At the DFT-r2SCAN level, I<sub>2</sub>Rb [#2] shows a volume per atom of 48.4 Å³/atom.
According to DFT-HSE06, O<sub>4</sub>SbSc [#109] has a magnetic moment of 0.00 μ_B/atom.
According to DFT-r2SCAN, CaCsO<sub>4</sub>Ta [#82] has a formation energy of -2.88 eV/atom.
At the r²SCAN, from the optical spectrum level, AuGa<sub>3</sub>Mg<sub>2</sub> [#166] shows an intraband plasma frequency of 8.34 eV.
According to DFT-r2SCAN, Ge<sub>2</sub>Ir<sub>2</sub>Th [#139] has a ρ<sub>calc</sub> of 13.91 g cm⁻³, an energy above the convex hull of competing phases of 81 meV atom⁻¹, an atomisation energy per atom of 6.39 eV/atom and a density of states at the Fermi level of 0.39 per eV per atom.
According to r²SCAN+U, Cr<sub>3</sub>O<sub>5</sub> [#15] has a volume per atom of 9.9 Å³/atom.
According to DD-r²SCANH with spin-orbit coupling, BaMg<sub>2</sub>N<sub>2</sub> [#164] has an offset of the lowest direct gap above the band gap computed with DD-r²SCANH of 0.33 eV.
At the r²SCAN+rVV10, averaged at 300 K level, Ge3Te2I2 [R-3m] shows a mean hole effective mass m<sub>h</sub>* of 0.17 m₀.
At the DFT-r2SCAN level, K2P2S6 [Immm] shows a formation energy of -0.80 eV/atom.
According to r²SCAN+rVV10, As<sub>5</sub>Li<sub>11</sub>Si<sub>6</sub>Te<sub>22</sub> [#5] has a formation energy of -0.44 eV/atom.
According to a thermal average over PBEsol's bands (fitted to HSE06's, with spin-orbit coupling), lithium aluminum telluride [#122] (carriers: holes) has a conductivity effective mass of holes from the HSE06 band structure of 0.646 m₀.
At the DFT-HSE06 level, Rb7CaLu6F27 [R3] shows a computed band-gap energy of 7.57 eV.
According to r²SCAN+rVV10, Hf<sub>3</sub>K<sub>4</sub>Se<sub>14</sub> [#15] has a formation energy of -1.13 eV/atom.
At the DFT-PBEsol level, Ir<sub>2</sub>Li<sub>3</sub> [#166] shows a volume per atom of 13.9 Å³/atom.
According to r²SCAN+rVV10, BeBr<sub>3</sub>Na [#15] has an ε<sub>s</sub> of 5.7.
At the PBEsol, harmonic level, BiHg<sub>3</sub>Sr [#8] shows a lowest zone-centre optic phonon wavenumber calculated with PBEsol (negative when imaginary) of 23 cm⁻¹, a PBEsol maximum zone-center phonon frequency without the nonanalytic term of 120 cm⁻¹, a min ω<sub>ph</sub>(q) over cell-doubling q (PBEsol, < 0 if imaginary) of -11 cm⁻¹, a most negative imaginary-mode wavenumber calculated with the PBEsol functional (0 if none) of -11 cm⁻¹ and an ω<sub>max</sub> (PBEsol phonons) of 130 cm⁻¹.
According to DFT-PBEsol, PdPt<sub>7</sub> [#225] has an Allen–Dynes logarithmic average frequency of 11.3 meV, an intrinsic London penetration depth of 30 nm, a superconducting coherence length in the clean limit of 637 nm and a λ⟨ω²⟩ of 83 meV².
At the DFT-PBEsol level, Mg<sub>2</sub>Pt [#140] shows an Allen–Dynes logarithmic average frequency of 15.8 meV and a λ⟨ω²⟩ of 87 meV².
According to r²SCAN, for the best-conducting or the mean polarisation, CaIn<sub>3</sub> [#221] (wavelength: 532, thickness: 10) has an energy of the lowest-lying plasmon mode for the most conducting or the mean polarization of 11.54 eV.
At the r²SCAN+rVV10 level, calcium fluoride [#62] shows a magnetic moment of 0.00 μ_B/atom.
According to DD-r²SCANH with spin-orbit coupling, potassium iodate [#161] has an offset of the lowest direct gap above the band gap computed with DD-r²SCANH of 0.00 eV.
At the r²SCAN+rVV10 level, Au<sub>2</sub>Ba<sub>2</sub>Te [#166] shows a volume per atom of 33.8 Å³/atom.
At the DFT-r2SCAN level, lithium metaborate [#122] shows a formation energy of -2.56 eV/atom. Experiment gives LiBO2 (P21/c) a formation enthalpy of -1032.2 kJ/mol (298.15 K).
According to DFT-r2SCAN, LuCuSi [P63mc] has a formation energy of -0.69 eV/atom.